Calculated properties

TaTiV2Si8 (tantalum titanium vanadium silicide) (space group C222, no. 21) by PBEsol -> density of states within about 0.4 eV of the Fermi level 0.390 states/eV per atom, energy of mixing from TiVSi4 and TaVSi4 in the F222 structure -0.999 meV/atom
LiCdSn (space group P63/mmc), Zn substituting for Sn, 16.7% Zn by PBEsol -> density of states within about 0.4 eV of the Fermi level 0.316 states/eV per atom
Co3Ni3P4 (space group Pmm2), neutral P vacancy (next to 4 Co and 3 Ni), 30-atom cell by PBE (remark: doubtful: the average over energy may be far from the value at the Fermi level itself, and can even change the other way) -> density of states within about 0.4 eV of the Fermi level 0.430 states/eV per atom
intermetallic LiSr4Mg (space group I422, no. 97) by PW91 -> density of states within about 0.4 eV of the Fermi level 1.130 states/eV per atom